La3TiO6 [Cmc21]; r²SCAN+U with independent particles and r²SCAN+U's gap, where absorption reaches 1 per μm; threshold energy hν for an absorption coefficient of 1 per micron 1.10 eV
AlSbO4 [Cmm2, no. 35], gap: G0W0, wavelength: 589, thickness: 500; r²SCAN with independent particles and G0W0's gap, where absorption reaches 1 per μm (remark: 2.29 eV above the gap); threshold energy hν for an absorption coefficient of 1 per micron 4.63 eV
BaSrZr2SeS5 [P21/m, no. 11], gap: own, wavelength: 1550, thickness: 500; r²SCAN with independent particles and r²SCANh's gap, where absorption reaches 1 per μm (remark: 0.95 eV above the gap); threshold energy hν for an absorption coefficient of 1 per micron 2.11 eV
Mg2Zn3O8H8Br4Cl2 [P-1, no. 2]; r²SCAN+rVV10 with independent particles and HSE06's gap, where absorption reaches 1 per μm (remark: by direct transitions alone, 0.38 eV above the indirect gap); threshold energy hν for an absorption coefficient of 1 per micron 3.22 eV
Ca2CrRuO6 [P21/c]; r²SCAN+U with independent particles and r²SCAN+U's gap, where absorption reaches 1 per μm (remark: by direct transitions alone, 0.18 eV above the indirect gap); threshold energy hν for an absorption coefficient of 1 per micron 1.07 eV
zinc-blende SnC; r²SCAN with independent particles and HSE06's gap, where absorption reaches 1 per μm; threshold energy hν for an absorption coefficient of 1 per micron 1.82 eV
BiNbO4 [C2/c], gap: HSE06, wavelength: 450, thickness: 500; r²SCAN with independent particles and HSE06's gap, where absorption reaches 1 per μm (remark: by direct transitions alone, 0.10 eV above the indirect gap); threshold energy hν for an absorption coefficient of 1 per micron 3.81 eV
MnWO4 [P2/c, no. 13], gap: HSE06, wavelength: 193, thickness: 500; r²SCAN with independent particles and HSE06's gap, where absorption reaches 1 per μm (remark: by direct transitions alone, 0.11 eV above the indirect gap); threshold energy hν for an absorption coefficient of 1 per micron 3.64 eV
Rb6NaYZr2As6 [Ibam]; an independent-particle absorption spectrum (r²SCAN, shifted to HSE06's gap) (remark: by direct transitions alone, 0.31 eV above the indirect gap); threshold energy hν for an absorption coefficient of 1 per micron 1.76 eV
Dy6ZnTiO12 [Cm, no. 8], gap: HSE06, wavelength: 589, thickness: 500; r²SCAN with independent particles and HSE06's gap, where absorption reaches 1 per μm (remark: by direct transitions alone, 0.18 eV above the indirect gap); threshold energy hν for an absorption coefficient of 1 per micron 5.32 eV
Hf3O3N2 [R-3m, no. 166]; r²SCAN with independent particles and G0W0's gap, where absorption reaches 1 per μm (remark: by direct transitions alone, 0.31 eV above the indirect gap); threshold energy hν for an absorption coefficient of 1 per micron 4.36 eV
Li2CaSi4S4 [P-3m1]; r²SCAN+rVV10 with independent particles and HSE06's gap, where absorption reaches 1 per μm; threshold energy hν for an absorption coefficient of 1 per micron 1.61 eV